Simulation summary

Ag₂K₄AsP (space group Amm2) / r2SCAN+rVV10 / conduction-band effective mass along a 0.20 m0 / electron effective mass along the b axis 0.71 m0 / c-axis electron effective mass 1.1 m0
Cu₂TaHfGe₄ (space group P4mm) / r2SCAN meta-GGA / unscreened intraband plasma energy 3.48 eV / smallest principal Drude plasma energy ħω_p 1.89 eV / lowest bulk plasmon energy 18.76 eV / solar-weighted absorptance of an optically thick sample 43 % / light transmittance τ_v of a 10 nm layer 17 % / width of the photon-energy range with hyperbolic dispersion 0.09 eV
GaAu₄Ca₅ (space group P4/mmm) / r2SCAN meta-GGA / rigidity modulus 24.8 GPa / Young's modulus of elasticity 64.3 GPa / Poisson's coefficient ν 0.30 / calculated density 7.43 g/cc / incompressibility K 52.6 GPa / elastic anisotropy (universal index) 0.12
AlRhRuV (space group F-43m) / r2SCAN meta-GGA / plasma frequency 1.94 eV / rms Fermi velocity ⟨v_F²⟩^(1/2) 1.46 ×10⁵ m/s / product of electrical resistivity ρ and carrier mean free path λ 20.3 ×10⁻¹⁶ Ω m² / spin polarization of the current 95 %
C₁₀H₁₀Br₂N₂O₃ (space group P-1) / r2SCAN+rVV10 / hole effective mass at 3 degrees from the crystallographic a direction 1.6 m0 / effective mass of holes at an angle of 19° to [01−1] 3.9 m0
GdBaO₃ (space group R-3c) / r2SCAN meta-GGA / reflectivity at 450 nm 2 % / reflectivity at 550 nm 44 % / reflectivity at 633 nm 47 % / reflectivity at 650 nm 48 %
VCoRbF₆ (space group C2/c) / r2SCAN+U / electron occupation of the 2p subshell per fluorine atom 5.7 / band center ε_2p − E_VBM of occupied F states -5.08 eV
GaCu₆Y₂ (space group P-3m1) / r2SCAN meta-GGA / CIELAB lightness 85 / CIELAB a* 0.00 / CIE b* 11 / chroma C* 11